DFT results

[ωB97M-V//r2SCAN+rVV10] AlN(0001) fully covered by NH2 and NH3 in a 3:1 ratio, one per top Al site, trimethoxy(propyl)silane adsorbed, 1.00 nm² cell (remark: not checked against measurements; the polar slab has an unscreened field): molecular adsorption energy (negative if bound) = -0.91 eV
[r2SCAN ΔSCF on r2SCAN+rVV10 geometries] bare Mo(110) surface, I atom (bonded to Hf, and to 3 Mo of the surface; one of 3 alike) of intact adsorbed HfI4, coverage 0.89 per nm² (remark: its lab check passed, but had no case like this; partly dissociated, with a bond stretched by over 18%): core-level I 3d5/2 binding energy (from the Fermi level, calibrated to one measured line) = 620.55 eV
[r²SCAN] amorphous In-Ga-Zn-O (In:Ga:Zn = 5:1:6), O atom (bonded to 1 Ga and 2 Zn; 1.63 Å from the defect) at interstitial H (charge -1; as a hydroxyl; nearest metals Zn at 2.3 Å, Zn at 2.3 Å, Zn at 2.5 Å, In at 2.6 Å and Ga at 2.7 Å) (remark: such values missed their lab check; a learned potential made the glass; it may ionize in a larger cell; metals trap two of the electrons, and in HSE06 such forms are almost never as stable as charge +1; includes a lasting rearrangement of the glass): quadrupole coupling C_Q of ¹⁷O = 2.70 MHz, field-gradient asymmetry η = 0.80
[r²SCAN] alpha-quartz O2Si in P3_221, H(i)-O(i) associate, in its lowest form at each charge (remark: the supercell may bias an open shell's anisotropy; not checked against measurements): slope of the formation energy with tensile biaxial strain in the (001) plane (charge 0) = -104 meV/%, slope of the formation energy with tensile strain under uniaxial stress along [100] (charge 0, minimum over orientations) = -48 meV/%, slope of the formation energy with tensile strain under uniaxial stress along [100] (charge 0, maximum over orientations) = -36 meV/%
[PBE0-D3(BJ)//ωB97X-D3(BJ)] gas-phase dissociative electron attachment e⁻ + Hf(NHMe)4 → Hf(NHMe)3⁻ + NHMe (remark: not checked against measurements): thermochemical threshold energy at 0 K = 3.95 eV
[ωB97M-V without VV10//ωB97X-D3(BJ)] gaseous HfCp(NMe2)2, name: (cyclopentadienyl)bis(dimethylamido)hafnium (remark: not checked against measurements): mean static electronic polarizability = 25.2 Å³
[r²SCAN] monoclinic ZrO2, space group P21/c, doped with indium (6.25% of cation sites) and containing 1.56% compensating oxygen vacancies, clamped to the polar phase's (001) plane at 0% biaxial strain, in its own lowest orientation, one quasi-random Zr30In2O63 cell (remark: not checked against measurements): computed band gap (counting any defect levels) = 3.86 eV
[BEEF-vdW on rev-vdW-DF2 geometries] pristine (111) face of Cu2O, ordered monolayer of the phosphonic acid C11H23O3P (R-PO(OH)2 → RPO3H* + H*, R = undec-10-enyl, H* on a surface anion) (remark: this kind of calculation missed its lab check; a non-stoichiometric surface may be more stable; at one density or more, not every molecule is bonded to the surface; at one density or more, protons moved, so the layer isn't quite the equation's product; at one density or more, includes a rearrangement of the surface): packing density with the lowest energy per molecule (out of 3.23 and 4.84) = 3.23 molecules/nm²
[RPBE on rescaled r2SCAN geometries] W in Pm-3n, bound vacancy–fluorine pair, the lowest of the inequivalent W sites, vacancies in equilibrium, under 1 bar of F2, if no compound forms (remark: not checked against measurements): log10 of the solubility in F atoms per host atom (100 °C) = -40.4, log10 of the solubility in F atoms per host atom (400 °C) = -24.0, log10 of the solubility in F atoms per host atom (800 °C) = -16.3
[r2SCAN+rVV10//rev-vdW-DF2] P2(a) → 2 P(a) over Ir(111) (remark: not checked against measurements): reaction energy (each species adsorbed separately) = -1.32 eV
[ωB97X-D3(BJ)] gaseous SnPhCl3⁺, doublet, cation of: trichloro(phenyl)tin: zero-point energy = 2.506 eV
[r2SCAN molecular dynamics] dimerized Si(100) (2×1) with a single Cl chemisorbed on every dimer atom, one impact of a neutral 15 eV Ar atom, incident along the normal, aimed at a point 0.1 Å from the middle of the widest gap between the top atoms, on a line that passes 1.90 Å from Si 1.2 Å below the top and 0.15 Å from Si 2.5 Å below the top, slab at 0 K, depths below the host's highest atom, negative above it (remark: one trajectory, not a mean): distance from the projectile to its nearest atom (at 1.3 fs) = 3.73 Å, distance from the projectile to its nearest atom (at 8.9 fs) = 3.29 Å, distance from the projectile to its nearest atom (at 16.6 fs) = 2.94 Å, distance from the projectile to its nearest atom (at 24.4 fs) = 2.71 Å, distance from the projectile to its nearest atom (at 32.3 fs) = 2.66 Å, distance from the projectile to its nearest atom (at 40.4 fs) = 2.80 Å
[rev-vdW-DF2] Cl2 adsorbate on the clean (111) surface of rhodium, coverage 1.01 per nm², reacted: split into 2 × Cl (on Rh), 1 Cl-Cl bond opened (remark: the same calculation in r2SCAN+rVV10 missed its lab check): reactive adsorption energy from the gas (negative if exothermic) = -4.32 eV
[HSE] monoclinic Ga2O3, Sb(Ga), on the 4i site with 6 O neighbours at a mean 2.00 Å (remark: the host's gap may be too narrow): transition level above valence band (+2/0) = 3.56 eV, transition level below conduction band (+2/0) = 0.67 eV
[scalar-relativistic PBE0] C + Sc system (two neutral atoms in free space), lowest electronic state found, relative to the separate atoms (remark: not checked against measurements): interaction energy (1.4 Å apart) = -0.982 eV, interaction energy (1.5 Å apart) = -2.221 eV
[r2SCAN on HSE06 geometries] β-Si3N4 in P63/m, interstitial C, charge -1, spin 1/2, about Cs symmetry: net spin on all the C atoms = 0.03 electrons, net spin on all the N atoms = 0.91 electrons, net spin on all the Si atoms = 0.07 electrons
[GGA-PBEsol] polar orthorhombic (Pca21) ZrO2 with Sb on 12.5% of the cation sites and compensating vacancies on 3.12% of the O sites, stress-free, one quasi-random Zr28Sb4O62 cell: mean static permittivity (at fixed strain) = 30.9, static permittivity along the long axis a (at fixed strain) = 25.4, static permittivity along b (at fixed strain) = 31.9, static permittivity along the polar axis c (at fixed strain) = 35.3
[r²SCAN] interstitially incorporated N2 molecule in amorphous indium-gallium oxide (In:Ga molar ratio of 1:1), charge 0, as an N2 molecule, with N bonded to no metal, and N bonded to no metal (remark: a learned potential made the glass): N-N bond length = 1.094 Å, highest harmonic wavenumber of the defect's atoms, with the host held = 2388 cm-1, mean Bader charge of that N = -0.04 e
[HSE06 ΔSCF on r2SCAN+rVV10 geometries] Si0.5Ge0.5(100), with OH on each dimer's Si and H on its Ge, on alternate sides of the row, Cl atom (in Cl3Hf; bonded to Hf; accepting an H bond from O; one of 3 alike) of the adsorbed product of the step O-H* + HfCl4 → O-HfCl3* + HCl, coverage 0.82 per nm² (remark: not checked against measurements; one random arrangement of the alloy; the product may have lower forms): core-level Cl 2p3/2 binding-energy shift (relative to Cl bonded to Hf in gaseous HfCl4) = -1.65 eV
[harmonic transition-state theory on r2SCAN+rVV10//rev-vdW-DF2] the reaction Mo(NH2)Cl3* → Mo(NH2)Cl2* + Cl* on Mo/N-terminated β-Mo2N(001) (remark: the same calculation in rev-vdW-DF2 missed its lab check on barriers; may include the slab's own magnetism): log10 of the forward rate constant in s⁻¹ (200 °C) = 5.3, log10 of the forward rate constant in s⁻¹ (300 °C) = 6.6, log10 of the forward rate constant in s⁻¹ (400 °C) = 7.6
[CCSD(T) with measured sublimation enthalpies] reaction Ru(Me-amd)2(CO)2(g) + 2 BH3(g) → Ru(s) + 2 BH2N(C(CH3)(NCH3))(CH3)(g) + 2 CO(g) + H2(g), Me-amd: N,N'-dimethylacetamidinate: reaction enthalpy at 298 K = -1.79 eV
[r²SCAN] a-In-Zn-O (cation ratio In:Zn = 1:3), 81 O atoms, defect-free, quenched sample 2 (remark: not checked against measurements; a learned potential made the glass): standard deviation over atoms of the initial-state O 1s shift = 0.27 eV, lowest initial-state O 1s binding-energy shift (relative to their mean) = -0.74 eV, highest initial-state O 1s binding-energy shift (relative to their mean) = 0.61 eV
[r2SCAN with spin–orbit coupling + Boltzmann transport with a constant mean free path] AgAuCl6Cs2 in Fm-3m, r2SCAN structure (remark: the same calculation in r2SCAN missed its lab check; without dispersion, so weakly bound layers or chains may lie too far apart; the mean Hall coefficient's sign depends on the scattering that is assumed): ordinary weak-field Hall coefficient at 295 K (negative if electron-like) = -4.90 ×10⁻¹⁰ m³/C
[r2SCAN-D4//ωB97X-D3(BJ)] gas-phase dissociative electron attachment e⁻ + HfCl(NMe2) → Hf(NMe2) + Cl⁻ (remark: not checked against measurements; the spin-orbit correction may lower a closed shell slightly too much): thermochemical threshold energy at 0 K = 1.77 eV